Within r2SCAN-L, rhombohedral TiTaC [R3m] is found to have a density of states N(E) averaged over approximately E_F ± 0.4 eV of 0.655 states/eV per atom.

A neutral Nb vacancy in SrNbO3 [I4/mcm] (30-atom cell) was studied in r2SCAN+rVV10, where its density of states N(E) averaged over approximately E_F ± 0.4 eV equals 0.089 states/eV per atom.

Neutral V(Hf) in tetragonal SrHfIr2Al [I-4m2] (25-atom supercell, elemental reference states) was studied in LDA (remark: doubtful: it includes the strain energy of another functional's geometry), where its E_f equals 3.77 eV.

The (010) face of orthorhombic PuNiC2 [Amm2] (t_film = 4.5 Å) was studied in r2SCAN, where its electron work function equals 3.64 eV.

Within SOGGA, a sheet of monoclinic PtNb2S4Se2 [C2/m] (layer count 1) (remark: doubtful: it includes the strain energy of another functional's geometry) is found to have an enthalpy of formation of -0.83 eV per atom.

The (100) surface of MgAuBiTe3 [P21/m] (8.4 Å film) was studied in HSE12s (remark: doubtful: the smearing may have much effect on the result), where its density of states N(E) averaged over approximately E_F ± 0.2 eV equals 0.111 states/eV per atom.

hexagonal HfNiP [P63/mmc] was studied in PBEsol, where its density of states N(E) averaged over approximately E_F ± 0.2 eV equals 0.531 states/eV per atom.

The (10-10) face of trigonal HfZr2Ru3 [P-3m1] (t_film = 11.8 Å) was studied in PBEsol, where its density of states N(E) averaged over approximately E_F ± 0.2 eV equals 0.489 states/eV per atom.

Within PBEsol, orthorhombic MnCo2Ge [Cmmm] is found to have a cell volume per atom of 11.5 A^3/atom.

Within PBEsol, the (010) surface of SrZrSe3 [Pnma] (7.9 Å film) is found to have a valence band maximum below the vacuum level of 5.28 eV.

Within LDA, a neutral Ti interstitial in HfTiNi2Ge4 [P4mm] (32-atom cell, from the pure elements) (remark: doubtful: it includes the strain energy of another functional's geometry) is found to have an E_f of 0.85 eV.

Within HSE06, the (110) face of monoclinic LiTlHgTe2 [C2/m] (t_film = 8.6 Å) is found to have a ⟨d_NN⟩ of 2.821 Å, a geometric slab thickness excluding atomic radii of 8.241 Å and a minimum atomic pair distance r_min of 2.587 Å.

Within HSE03+SOC, the (010) face of monoclinic Cs2NaVO4 [P21/m] (t_film = 15.3 Å) is found to have a computed band-gap energy of 4.74 eV.

In(Si) in orthorhombic RuNi3Si8 [Fmmm] (1 of 16 replaced) was studied in rMS-RPBEl, where its density of states N(E) averaged over approximately E_F ± 0.4 eV equals 0.250 states/eV per atom.

The (10-10) face of hexagonal GaAl2As3 [P63mc] (t_film = 3.5 Å) was studied in EV93, where its E_vac − E_CBM equals 2.86 eV.

Within HISS, a sheet of ScSe2 is found to have a valence band maximum below the vacuum level of 7.08 eV.

trigonal Nb2C [P-3m1] was studied in PET-OMat-S (machine-learned potential), where its cell volume per atom equals 14.3 A^3/atom.

tetragonal ordered CaMgSi0.25Ge0.75 [I4mm] was studied in r2SCAN (remark: doubtful), where its electron effective mass equals 0.26 m0.

The (010) face of monoclinic ordered Cs0.4Li0.6I [C2/m] (t_film = 7.0 Å) was studied in LDA, where its E_vac − E_CBM equals 1.64 eV.

P substituting for Sn in Sn2TiO4 [P42/mbc] (1 in 8) was studied in r2SCAN+rVV10, where its computed energy of the lowest unoccupied state relative to the highest occupied state equals 0.000 eV.

Neutral V(Mn) (site 2 of 2) in C14 NbMn2 (supercell size: 36 atoms, chemical potential limit: Nb-rich) was studied in OFR2 (remark: doubtful: it includes the strain energy of another functional's geometry), where its E_f equals 2.21 eV.

Ca(Nb) (12-fold site) in tetragonal Nb5Se4 [I4/m] (1 of 15 replaced) was studied in LDA, where its density of states N(E) averaged over approximately E_F ± 0.4 eV equals 0.581 states/eV per atom.

Within r2SCAN+rVV10, the (100) surface of Cs3AgF4 [Immm] (4.0 Å film) is found to have a valence band maximum below the vacuum level of 3.10 eV.

Neutral V(Ru) in tetragonal Nb7Ru [I4/mmm] (supercell size: 32 atoms, chemical potential limit: Nb-rich) was studied in r2SCAN+D3(BJ)+SOC (remark: doubtful: it includes the strain energy of another functional's geometry), where its E_f equals 3.38 eV.